DFT results

AM05 run on wurtzite InAs in P63mc, chromium substitutional on indium (CrIn), substituted fraction x = 1/18 (remark: doubtful: the moment doesn't fit the electron count, so bands are partly filled on this k-mesh) finished: net μ_spin per cell = 2.75 Bohr magnetons, largest atomic spin magnetic moment = 3.044 Bohr magnetons
r2SCAN meta-GGA run on scheelite LuVO4, dysprosium substitutional on lutetium (Dy_Lu), doped with 25% dysprosium finished: net μ_spin per cell = 5 Bohr magnetons, largest atomic spin magnetic moment = 4.859 Bohr magnetons
DFT (PBEsol) run on beta-Si3N4 in P63/m, Pd substituting for Si, 1 in 18 finished: net μ_spin per cell = 2 Bohr magnetons, largest atomic spin magnetic moment = 0.634 Bohr magnetons
DFT (PBEsol) run on CeIrIn5 in P4/mmm, Mn substituting for Ir, 1 in 4 (remark: doubtful) finished: net μ_spin per cell = 5.457 Bohr magnetons